Formula  Symmetry  Theory  Result
Na3Ca3OsO8  R-3m  r²SCAN  mean atoms-in-molecules (AIM) basin volume for Na 8.5 Å3; mean atoms-in-molecules (AIM) basin volume for Ca 12.1 Å3; mean atoms-in-molecules (AIM) basin volume for Os 9.5 Å3; mean atoms-in-molecules (AIM) basin volume for O 16.7 Å3
Bi7O4(PO4)4  P-1  r²SCAN  mean atoms-in-molecules (AIM) basin volume for Bi 18.5 Å3; mean atoms-in-molecules (AIM) basin volume for P 2.8 Å3; mean atoms-in-molecules (AIM) basin volume for O 14.3 Å3
Cs2OsI2Cl4  I4/mmm  r2SCAN+rVV10  mean atoms-in-molecules (AIM) basin volume for Cs 37.1 Å3; mean atoms-in-molecules (AIM) basin volume for Os 15.1 Å3; mean atoms-in-molecules (AIM) basin volume for I 43.4 Å3; mean atoms-in-molecules (AIM) basin volume for Cl 29.8 Å3